Computed values

Crystal  System  Method  Remark  Result
low-density a-InGaZnO4 model with ρ = 4.75 g·cm⁻³  Zn atom (bonded to 4 O at 1.92 to 2.07 Å), defect-free quenched configuration #8  DFT-r2SCAN  such values missed their lab check; a learned potential made the glass  ⁶⁷Zn quadrupole coupling C_Q (eQV_zz/h) 22.4 MHz; EFG asymmetry parameter η 0.64
non-crystalline In-Zn oxide of metal composition In:Zn = 1:1  Zn atom (bonded to 4 O at 1.90 to 2.01 Å), defect-free quenched configuration #4  r2SCAN with semicore states  such values missed their lab check; a learned potential made the glass  ⁶⁷Zn quadrupole coupling C_Q (eQV_zz/h) 25.5 MHz
non-crystalline Ga-Zn oxide of metal composition Ga:Zn = 1:2  Zn atom (bonded to 4 O; 3.95 Å from the defect) at an O vacancy holding one H (charge -1; as H on metal; the missing O was bonded to 1 Ga and 3 Zn; nearest metals Zn at 1.5 Å, Zn at 1.6 Å, Zn at 1.8 Å, Zn at 2.0 Å and Zn at 3.3 Å)  HSE06 on r2SCAN geometries  such values missed their lab check; a learned potential made the glass; metals trap two of the electrons, and in HSE06 such forms are almost never as stable as charge +1  ⁶⁷Zn quadrupole coupling C_Q (eQV_zz/h) 23.6 MHz
In-Ga-Zn oxide (amorphous, 1:3:6 metal atomic ratio)  Zn atom (bonded to 4 O at 1.93 to 2.07 Å), defect-free quenched configuration #3  r2SCAN with semicore states  such values missed their lab check; a learned potential made the glass  ⁶⁷Zn quadrupole coupling C_Q (eQV_zz/h) 17.4 MHz
In-Ga-Zn oxide (amorphous, 2:1:2 metal atomic ratio)  Zn atom (bonded to 4 O at 1.96 to 2.10 Å), defect-free quenched configuration #2  HSE06 on r2SCAN geometries  such values missed their lab check; a learned potential made the glass  ⁶⁷Zn quadrupole coupling C_Q (eQV_zz/h) 30.2 MHz
amorphous In-Ga-Zn oxide (In:Ga:Zn = 5:1:6)  Zn atom (bonded to 4 O at 2.01 to 2.08 Å), defect-free, quenched sample 2  DFT-r2SCAN  such values missed their lab check; a learned potential made the glass  ⁶⁷Zn quadrupole coupling C_Q (eQV_zz/h) 21.6 MHz; EFG asymmetry parameter η 0.26
In-Ga-Zn oxide (amorphous, 1:1:4 metal atomic ratio)  Zn atom (bonded to 4 O; 3.01 Å from the defect) at an O vacancy holding one H (charge +1; as H on metal; the missing O was bonded to 1 In and 2 Zn; nearest metals Zn at 1.8 Å, In at 2.0 Å, Zn at 3.0 Å, Zn at 3.1 Å and Ga at 3.1 Å)  HSE06 on r2SCAN geometries  such values missed their lab check; a learned potential made the glass  ⁶⁷Zn quadrupole coupling C_Q (eQV_zz/h) 25.7 MHz
non-crystalline Ga-Zn oxide of metal composition Ga:Zn = 1:5  Zn atom (bonded to 4 O at 1.91 to 2.05 Å) (the lower in coupling of 2 such), defect-free quenched configuration #2  LAK on r2SCAN geometries  such values missed their lab check; a learned potential made the glass  ⁶⁷Zn quadrupole coupling C_Q (eQV_zz/h) -18.7 MHz
In-Ga-Zn oxide (amorphous, 1:1:2 metal atomic ratio)  Zn atom (bonded to 4 O; 3.50 Å from the defect) at an O vacancy (charge +2; the missing O was bonded to 3 In and 1 Zn; nearest metals In at 2.1 Å, In at 2.2 Å, Zn at 2.4 Å, In at 2.8 Å and Zn at 3.5 Å)  HSE06 on r2SCAN geometries  such values missed their lab check; a learned potential made the glass; includes a lasting rearrangement of the glass  ⁶⁷Zn quadrupole coupling C_Q (eQV_zz/h) -29.3 MHz
In-Ga-Zn oxide (amorphous, 2:1:3 metal atomic ratio)  Zn atom (bonded to 4 O at 1.95 to 2.06 Å) (the lower in coupling of 2 such), defect-free quenched configuration #1  DFT-r2SCAN  such values missed their lab check; a learned potential made the glass  ⁶⁷Zn quadrupole coupling C_Q (eQV_zz/h) 15.9 MHz; EFG asymmetry parameter η 0.47
non-crystalline In-Zn oxide of metal composition In:Zn = 1:3  Zn atom (bonded to 4 O at 1.95 to 2.00 Å), defect-free quenched configuration #2  DFT-r2SCAN  such values missed their lab check; a learned potential made the glass  ⁶⁷Zn quadrupole coupling C_Q (eQV_zz/h) -12.6 MHz; EFG asymmetry parameter η 0.26
amorphous In-Zn oxide (In:Zn = 1:2)  Zn atom (bonded to 4 O at 1.94 to 2.04 Å), defect-free, quenched sample 1  HSE06 on r2SCAN geometries  such values missed their lab check; a learned potential made the glass  ⁶⁷Zn quadrupole coupling C_Q (eQV_zz/h) 29.1 MHz